{"compound": "(2×1)-reconstructed Si(100) surface with one H per dimer atom, of which 6.8 per nm² are then replaced with Cl", "system": "recoil ejection of SiCl from the surface, SiCl with 3 Si-Si bonds to the surface given a translational kick straight out along the normal, its Si starting 1.94 Å under the highest atom, in a 1.18 nm² cell at 0 K", "method": "RPBE on r²SCAN geometries", "remark": "the same calculation in r2SCAN missed its lab check on differences between elements' cohesive energies", "energy cost of removing a neutral SiCl group with both fragment and surface held rigid [eV]": 5.38}